Calculated properties

[MACE-MPA-0 (machine-learned potential)] KPrCdSe3 [Cmcm]: ΔH_f = -1.3 eV/atom
[SCAN] Li₂Sn₃PbTe₆ [C2/m, No. 12] (remark: doubtful: it includes the strain energy of another functional's geometry): ΔH_f = -0.4 eV/atom
[SG4] Nb2W3TiC6 [P4mm]: ΔH_f = -0.3 eV/atom
[PET-MAD-S 1.6 (machine-learned potential)] CuAgCdGeSe₂Te₂ [P1, No. 1]: ΔH_f = -0.3 eV/atom
[TPSS] CaRhN [P4₂/mmc, No. 131]: ΔH_f = -0.5 eV/atom
[PBEsol] Re₃Si [Fm-3m, No. 225]: ΔH_f = 0.1 eV/atom; vs lab value: Re3Si (phase not stated): formation enthalpy = -51.7 kJ/mol, or -0.134 eV/atom (298 K)
[rMS-RPBEl] YCoF₆ [R-3, No. 148] (remark: doubtful: it includes the strain energy of another functional's geometry): ΔH_f = -2.8 eV/atom
[HSE06] Cd₃Sn₃S₄Se₂ [C2/m, No. 12] (remark: doubtful: it includes the strain energy of another functional's geometry): ΔH_f = -0.5 eV/atom
[HSE06] FeRh₂Al₃ [P4/mmm, No. 123] (remark: doubtful: it includes the strain energy of another functional's geometry): ΔH_f = -0.9 eV/atom
[PET-OMat-S (machine-learned potential)] ordered CdS₀.₁Se₀.₁Te₀.₈ [C2/m, No. 12]: ΔH_f = -0.3 eV/atom
[mBEEF] YScIn₆ [P4/mmm, No. 123] (remark: doubtful: it includes the strain energy of another functional's geometry): ΔH_f = -0.5 eV/atom
[PET-OMat-S (machine-learned potential)] PtSnMoS₆ [P3m1, No. 156] (remark: doubtful: it includes the strain energy of another functional's geometry): ΔH_f = -0.4 eV/atom
[PBEsol] Ti₂Ta₂CoAl₇ [Imm2, No. 44]: ΔH_f = -0.3 eV/atom
[SCAN+rVV10] Cu₂CoS₃ [Pmmn, No. 59] (remark: doubtful: it includes the strain energy of another functional's geometry): ΔH_f = -0.3 eV/atom
[RPA@r²SCAN] PdZnO2 [R-3m]: ΔH_f = -0.8 eV/atom
[rev-vdW-DF2] Sn₃Sb₆Te₁₁Se [Cm, No. 8]: ΔH_f = -0.2 eV/atom